First-principles data

According to MACE-MPA-0 (machine-learned potential), rock-salt TlCl in Fm-3m (on the lattice of KCl) (remark: without LO-TO splitting) has a highest zone-center phonon of 74 cm⁻¹. In experiments on unstrained TlCl (Pm-3m), the zone-centre TO phonon is 63 cm⁻¹ (infrared reflectivity oscillator fit).

At the MACE-MPA-0 (machine-learned potential) level, Hf1 N1 W1 in Cmmm (remark: without LO-TO splitting) shows a highest zone-center phonon of 468 cm⁻¹.

According to PET-OMat-S (machine-learned potential), PbLi6Sc in R-3m (remark: without LO-TO splitting) has a highest zone-center phonon of 344 cm⁻¹.

At the PET-OMat-S (machine-learned potential) level, Al1 Au3 In1 La1 in P2/m (remark: without LO-TO splitting) shows a highest zone-center phonon of 294 cm⁻¹.

At the PET-OMAD-S (machine-learned potential) level, C3 Ta1 W1 Zr1 in P3m1 (remark: without LO-TO splitting) shows a highest zone-center phonon of 699 cm⁻¹.

At the DFT (PBE) level, Pt2Si3 in P63/mmc (+1.6% biaxial strain in the (0001) plane) (remark: without LO-TO splitting) shows a highest zone-center phonon of 322 cm⁻¹.

According to MACE-MPA-0 (machine-learned potential), Cu1 O6 Sr2 Tl2 in Cmce (remark: without LO-TO splitting) has a highest zone-center phonon of 577 cm⁻¹.

At the PET-OMAD-S (machine-learned potential) level, Hf1 O4 W1 in Pc (remark: without LO-TO splitting) shows a highest zone-center phonon of 698 cm⁻¹.

According to SevenNet-0 (machine-learned potential), Nb1 O6 Pb2 Sn1 in P4/mmm (remark: without LO-TO splitting) has a highest zone-center phonon of 624 cm⁻¹.

According to DFT (PBEsol), ordered BaZr0.5Ti0.5O3 in Fm-3m (+1.5% strain along the [110] axis, no transverse cell relaxation) (remark: without LO-TO splitting) has a highest zone-center phonon of 761 cm⁻¹.

According to DFT (PBE), hafnium monosilicide (HfSi) in Cmmm (remark: without LO-TO splitting) has a highest zone-center phonon of 311 cm⁻¹.

At the MACE-MPA-0 (machine-learned potential) level, Cr3 Si4 V1 in R3 (remark: without LO-TO splitting) shows a highest zone-center phonon of 423 cm⁻¹.